DFT results

compound, case, functional, remark, "core-level Pd 3d5/2 binding energy (from the Fermi level, calibrated to one measured line) [eV]", core-level Pd 3d5/2 binding-energy shift (relative to the substrate's own line) [eV], initial-state part of the Pd 3d5/2 shift (relative to the substrate's own line) [eV], final-state (screening) part of the Pd 3d5/2 shift (relative to the substrate's own line) [eV]
pristine Pd(111), "surface Pd atom (bonded to 9 Pd, and to O of the adsorbate; level with the adsorbate-free surface's top heavy atom) beside intact adsorbed Mo(CO)6, adsorbed at a surface density of 0.95 × 10¹⁴ per cm²", r2SCAN ΔSCF on r2SCAN+rVV10 geometries, "its lab check passed, but had no case like this; at best metastable, as a reacted form is lower", 334.94, -0.14, -0.23, 0.09